Compound & Space group & System & Functional & Remark & Result & observed \\
\hline
AgFO & P21/c & (101) slab & r2SCAN & may be polar & surface formation energy 0.36 J/m2 & - \\
Sr2Hf3O8 & C2/m & - & HSE06 & - & volume 13.7 A^3/atom & - \\
Ba6Ag2Zn & Fmmm & - & r2SCAN & - & volume 43.8 A^3/atom & - \\
AlSb & F-43m & - & HSEsol & - & calculated lowest direct bandgap 2.37 eV; calculated energy gap including spin-orbit interaction 1.45 eV; calculated density 4.29 g cm⁻³; E_compound − E_competing phases -262 meV per atom & smallest direct gap = 2.22 eV (zincblende, 298 K, electroreflectance), band gap = 1.62 eV (zincblende), density = 4.26 g/cm³ (cubic, 298 K) \\
Bi2S2Te & R3m & start: r²SCAN & GW (G₀W₀@r2SCAN) & - & calculated VBM–CBM gap 1.17 eV & - \\
Heusler Co2SnTi & - & - & r2SCAN+rVV10, with independent particles & - & extinction coefficient κ of the film at a wavelength of 365 nm 3.15; thin-film refractive index (n) at λ = 365 nm 3.09 & - \\
HgZnTeS & R3m & - & r2SCAN & - & calculated VBM–CBM gap 0.00 eV & - \\
CdIn5Mg2 & Pbam & - & anisotropic Eliashberg theory in r2SCAN & - & Tc (anisotropic Eliashberg, r2SCAN, any SOC correction included) 1.9 K & - \\